Calculated properties

When SnCu2Rb2Te4 in Fmm2 is calculated with HSE, the lattice thermal conductivity along the most conductive direction at room temperature from the Boltzmann transport equation with HSE06 is 0.89 W/mK. When CaB4O7 in Pmn21 (temperature: 300) is calculated with HSE, the lattice thermal conductivity along the most conductive direction at room temperature from the Boltzmann transport equation with HSE06 is 10.40 W/mK, the isotopically pure mean κ_L at room temperature (HSE06, BTE) is 9.11 W/mK, the HSE06-BTE ratio of four-phonon to total scattering for heat-conducting modes at room temperature is 7.1 %, the phonon mean free path at 50% cumulative lattice thermal conductivity at room temperature (BTE, HSE06) is 10.6 nm, the κ_L along a at room temperature (HSE06, BTE) is 5.83 W/mK and the lattice thermal conductivity along the b axis at room temperature from the Boltzmann transport equation with HSE06 is 10.40 W/mK. We ran HSE on InZnON in Pca2_1 and found that its lattice thermal conductivity along the most conductive direction at room temperature from the Boltzmann transport equation with HSE06 is 29.89 W/mK. We ran HSE on MgTe in F-43m (temperature: 300) and found that its lattice thermal conductivity along the most conductive direction at room temperature from the Boltzmann transport equation with HSE06 is 17.63 W/mK, its isotopically pure mean κ_L at room temperature (HSE06, BTE) is 18.58 W/mK, its HSE06-BTE ratio of four-phonon to total scattering for heat-conducting modes at room temperature is 20.0 %, its phonon mean free path at 50% cumulative lattice thermal conductivity at room temperature (BTE, HSE06) is 134.8 nm, its κ_L along a at room temperature (HSE06, BTE) is 17.63 W/mK and its lattice thermal conductivity along the b axis at room temperature from the Boltzmann transport equation with HSE06 is 17.63 W/mK.